rhombohedral YOF, hydrogen interstitial by DD-RSH-CAM → transition level above valence band (+1/-1) 5.28 eV, transition level below conduction band (+1/-1) 3.26 eV
CuMg2AlSe4 (I-42m), antisite magnesium on the copper sublattice, optimal growth conditions for forming the defect by r²SCAN with HSE06 band edges → formation energy with Fermi level at valence band top (charge +1) -1.05 eV, formation energy with Fermi level at valence band top (charge 0) 1.62 eV, formation energy with Fermi level at valence band top (charge -1) 4.79 eV
Nb3TeBr4Cl3 (P3m1) by r²SCAN+rVV10 → energy above hull 2 meV/atom, cohesive energy 4.25 eV/atom, density 4.80 g/cm³, formation energy with spin-orbit coupling -1.276 eV/atom
B20 PtAl(100) surface, outermost layer PtAl, subsurface PtAl by r2SCAN → outer atoms move out from slab middle (Pt) -0.16 Å, outer atoms move out from slab middle (Al) -0.13 Å
LaCuGe2(001) surface (Cmcm), outermost layer LaCuGe2, subsurface LaCuGe2 by r2SCAN → tensile surface stress averaged over directions 1.5 N/m
ZnBe2S3 (Fdd2), chromium incorporated on the zinc sublattice by r²SCAN with HSE06 band edges → transition level above valence band (+2/+1) 0.28 eV, transition level below conduction band (+2/+1) 3.82 eV, transition level above valence band (+1/0) 1.28 eV, transition level below conduction band (+1/0) 2.82 eV, transition level above valence band (0/-1) 2.75 eV, transition level below conduction band (0/-1) 1.35 eV
Gd3CuO6(01-1) surface (P-1), outermost layer half a plane of CuO2, subsurface GdO, from the bulk band edges by r2SCAN → electron affinity 5.11 eV
zinc-blende GaP (F-43m), zinc–oxygen complex (Zn_Ga–O_P) by HSE06 → net spin moment (charge 0) 0 μB, net spin moment (charge -2) 0 μB
Sc0.631Y0.369N (Fm-3m), random alloy by HSE06 → calculated band gap with spin-orbit coupling 1.01 eV, least direct gap at the points calculated 1.77 eV, calculated gap bowing -0.14 eV
Na3NiH5(100) surface (Cmcm), outermost layer NaH, subsurface NaNiH3 by r2SCAN → surface energy 0.39 J/m²
baddeleyite (ZrO2), zirconium–oxygen divacancy (V_Zr–V_O) by HSE06 (remark: the host may rearrange around v_O–v_Zr(+1); the host may rearrange around v_O–v_Zr(0)) → transition level above valence band (+1/0) 1.55 eV, transition level below conduction band (+1/0) 3.66 eV
ZnNiPdF6(10-12) surface (P-31c), outermost layer 2 F, subsurface 2 F and ZnNi, from the bulk band edges by HSE06 → ionization energy 8.40 eV
SnB4O7 (Pmn21), (100) surface, ending in SnO over B, from the bulk band edges by HSE06 → electron affinity 0.82 eV
2H-WS2 (P63/mmc), O on S's site next to a vacancy of W by HSE06 → binding energy (positive if they attract) (O_S(0) + v_W(0) → O_S–v_W(0)) 0.43 eV, binding energy (positive if they attract) (O_S(0) + v_W(-1) → O_S–v_W(-1)) 0.52 eV, binding energy (positive if they attract) (O_S(0) + v_W(-2) → O_S–v_W(-2)) 0.53 eV
DyNi2B2(310) surface (C2/c), outermost layer NiB2, subsurface Dy by r2SCAN → work function 3.99 eV
ordered Mg0.75Hg0.25S (P-43m), mercury monovacancy by r²SCAN with HSE06 band edges (remark: further charges may be stable) → unpaired electrons (charge +3) 1, unpaired electrons (charge +2) 0.00, unpaired electrons (charge -1) 1, unpaired electrons (charge -2) 0.00
LuOBr (P4/nmm) by r²SCAN+rVV10 → exfoliation energy 17.7 meV/Å², exfoliation energy 41 meV/atom, layer ionisation energy 7.51 eV, layer electron affinity 2.48 eV, layer thickness between outermost nuclei 5.52 Å
Cu2CdGeSeS3 (Cm), aluminum incorporated on the germanium sublattice by r²SCAN with HSE06 band edges → transition level above valence band (0/-1) 0.07 eV, transition level below conduction band (0/-1) 1.34 eV
Cu2ZnSiS4 (Pmn2_1), nitrogen incorporated on the sulfur sublattice, 2a position (0, 0.68, 0.34), optimal growth conditions for forming this defect by r²SCAN with HSE06 band edges (remark: further charges may be stable) → formation energy with Fermi level at valence band top (charge 0) 2.35 eV, formation energy with Fermi level at valence band top (charge -1) 3.05 eV
B4C (Cm), neutral carbon monovacancy, Wyckoff 2a, (x, y, z) = (0.57, 0, 0.92), C-rich chemical potentials by r2SCAN → change of net moment 0.0 μB
InGaAlSb3 (Imm2), magnesium incorporated on the aluminum sublattice, optimal growth conditions for forming the defect by r²SCAN+rVV10 with HSE06 band edges → formation energy with Fermi level in mid gap 0.26 eV
Sc3RhC4(001) surface (Immm), outermost layer Sc, subsurface 2 C by r2SCAN → outer atoms move out from slab middle (Sc) -0.12 Å
Cu2HgSiSe2S2 (Fmm2), Al on Si's site, in the growth that favours it most by r²SCAN with HSE06 band edges → formation energy with Fermi level at valence band top (charge 0) 1.22 eV, formation energy with Fermi level at valence band top (charge -1) 1.26 eV
V8Ru(100) surface (I4/mmm), outermost layer 3 V, subsurface V2Ru by r2SCAN → work function 3.89 eV
ordered BeTe0.6Se0.4 (I-4m2), interstitial selenium by r²SCAN with HSE06 band edges → transition level above valence band (0/-2) 2.52 eV, transition level below conduction band (0/-2) 0.14 eV
CsAg3Se2(001) surface (C2/m), outermost layer Cs, subsurface Se, from the bulk band edges by HSE06 → electron affinity 1.82 eV
MgGeAs2 (I-42d), (001) surface, ending in half a plane of As over MgGe by r2SCAN → filled surface states above valence top 0.13 eV, empty surface states below conduction bottom 0.33 eV, tensile surface stress averaged over directions 1.0 N/m
CrB-type TaB, single aluminum impurity atom by r2SCAN (remark: it replaces Ta; with a chemical potential of -1.28 eV for the replaced atom) → heat of solution from its element 1.03 eV
wurtzite-stannite Cu2MgSiSe4, diffusion of interstitial copper, ion charge: 1, path: the easiest by r²SCAN on a learned potential's paths → migration barrier 0.22 eV
NaIO2F2(110) surface (Cmcm), outermost layer half a plane of Na, subsurface F, from the bulk band edges by r2SCAN → electron affinity 2.23 eV
TaP (I41md), (001) surface, ending in P over Ta and, on the other side, ending in Ta over P by r2SCAN → mean surface energy 2.65 J/m², mean tensile surface stress averaged over directions 2.3 N/m
PbTi2O6 (C2/m), antisite lead on the titanium sublattice, in equilibrium with the competing phases the host would decompose into by r²SCAN with HSE06 band edges → formation energy with Fermi level at valence band top (charge 0) 1.03 eV